DFT results

α-cristobalite SiO2(101) with 4.9 single silanols per nm², Cl atom (in Cl3HHfLaO2; bonded to Hf and La) of the adsorbed product of the step La-O-H* + HfCl4 → La-O-HfCl3* + HCl (earlier: LaCp3 binds at O-H and loses Cp as CpH, then H2O replaces the grafted group's Cp with OH, releasing CpH (twice)), coverage 0.61 per nm² | r2SCAN ΔSCF on r2SCAN+rVV10 geometries (remark: not checked against measurements; the product may have lower forms) | EB(Cl 2p3/2) − EB(Cl 2p3/2, Cl bonded to Hf in HfCl4 gas): -1.29 eV | initial-state Cl 2p3/2 chemical shift referenced to Hf-bonded Cl in the free HfCl4 molecule: -0.66 eV | final-state component ΔE_final of the Cl 2p3/2 shift from Cl bonded to Hf in HfCl4 gas: -0.63 eV
a-InGaZnO4 cooled at a rate of 3 × 10¹² K/s, Ga atom (bonded to 4 O; 2.64 Å from the defect) at interstitial H (charge -1; as H on metal; nearest metals Ga at 1.6 Å, Zn at 1.8 Å, Zn at 2.5 Å, Ga at 2.6 Å and Zn at 2.7 Å) | LAK on r2SCAN geometries (remark: such values missed their lab check; a learned potential made the glass; usually not the lowest form at this charge) | quadrupole interaction constant C_Q of the ⁷¹Ga nucleus: 23.5 MHz